r2SCAN+U gives PdVF6 (space group P-1) a first moment of the normalized palladium partial phonon density of states of 156 cm⁻¹, a first moment of the normalized vanadium partial phonon density of states of 361 cm⁻¹ and a first moment of the normalized fluorine partial phonon density of states of 301 cm⁻¹.
r²SCAN gives CsWF7 (space group Pa-3) a vibrational free energy F_vib at T = 50 K of 53 meV atom⁻¹, a vibrational free energy F_vib at T = 100 K of 48 meV atom⁻¹, a vibrational free energy F_vib at T = 200 K of 29 meV atom⁻¹, a vibrational free energy F_vib at T = 298 K of 2 meV atom⁻¹, a vibrational free energy F_vib at T = 600 K of -119 meV atom⁻¹ and a vibrational free energy F_vib at T = 1000 K of -336 meV atom⁻¹.
r²SCAN gives F6MgSn2 (space group P21/c, No. 14) (remark: without LO-TO splitting) a highest-frequency Γ mode without LO–TO splitting of 493 cm⁻¹.
r2SCAN+rVV10 predicts that SSeSi (space group P21/c, No. 14) has a high-frequency edge of the phonon DOS of 599 cm⁻¹, a maximum ωLO(Γ) of 599 cm⁻¹, a centroid of the phonon DOS of 262 cm⁻¹, a ΘD from the first moment of the phonon DOS of 503 K, a largest gap in the vibrational density of states (VDOS) of 83 cm⁻¹ and a zero-point vibrational energy of 48.7 meV atom⁻¹.